Computed values

α-cristobalite SiO2(101) with 4.9 NH2 per nm², etch step (*O)3Si(OH) + H2O(g) → (*O)2Si(OH)2 + *OH (H2O breaking the Si-O back bond, with a neighbouring group of the surface as the proton's relay), 1.63 nm² cell by r2SCAN+rVV10 (remark: the surface is metastable, as it has a lower form) → Si–O distance of the newly created bond at the product geometry 1.63 Å, N–H distance of the newly created bond at the product geometry 1.01 Å, O–H distance of the newly created bond at the product geometry 0.97 Å